DFT results

With HSE06, we obtain for a (10-10)-oriented Ba3 O9 W1 Y2 surface (space group P-3m1) (terminated by half a layer of O over BaY, from the bulk band edges) an E_vac − E_VBM of 6.61 eV.

Calculations on the (101) surface of MgHgCd2S4 (space group I-42m) (ending in half a plane of Hg over S, from the bulk band edges) with HSE06 yield an E_vac − E_VBM of 7.11 eV.

With r²SCAN+U, we obtain for a (11-20)-oriented Ba1 F6 Mn1 Zn1 surface (space group P312) (terminated by F over F and F, from the bulk band edges) an E_vac − E_VBM of 5.86 eV.

With r²SCAN, we obtain for the (001) surface of Zn2SnSiAs4 (space group I-4) (ending in half a plane of As over ZnSi, from the bulk band edges) an E_vac − E_VBM of 5.40 eV.

Calculations on a (1 1 0)-oriented La4 N2 Se3 surface (space group C2/c) (terminated by LaN over Se, from the bulk band edges) with r²SCAN+rVV10 yield an E_vac − E_VBM of 4.42 eV.

Calculations on a (0 0 1)-oriented Al2 S1 Se3 Zn1 surface (space group P1) (terminated by half a layer of Al over Se, from the bulk band edges) with HSE06 yield an E_vac − E_VBM of 8.01 eV.

With r²SCAN, we obtain for a (1 1 0)-oriented Dy2 O7 Sn2 surface (space group Fd-3m) (terminated by half a layer of O over half a layer of DySn, half a layer of O and DySnO3, from the bulk band edges) (remark: 4f levels left out) an E_vac − E_VBM of 6.47 eV.

With r²SCAN+rVV10, we obtain for a (0 0 1)-oriented H6 Mg1 O16 S4 surface (space group P21/c) (terminated by O over HO (out of HO2), H (out of HO2), O, O, half a layer of S, HO, 2 O (out of HO2), O (out of HO2) and Mg, from the bulk band edges) an E_vac − E_VBM of 8.64 eV.

Calculations on a (10-12)-oriented B8 La9 Na3 O27 surface (space group P-62m) (terminated by O (out of O2B) over half a layer of O, LaO, OB (out of O2B) and NaLaO4B2, from the bulk band edges) with HSE06 yield an E_vac − E_VBM of 6.34 eV.

With r²SCAN+U+rVV10, we obtain for a (0 0 1)-oriented Cl10 Co1 W2 surface (space group Cc) (terminated by 5 Cl over CoW2, from the bulk band edges) an E_vac − E_VBM of 6.71 eV.

Calculations on a (1 0 0)-oriented Cu5 O13 Sc5 surface (space group P1) (terminated by O over Sc, from the bulk band edges) with r²SCAN yield an E_vac − E_VBM of 6.37 eV.

With HSE06, we obtain for a (1 0 1)-oriented Bi2 Cu2 O2 Se1 Te1 surface (space group P4mm) (terminated by Bi over O, from the bulk band edges) an E_vac − E_VBM of 3.96 eV.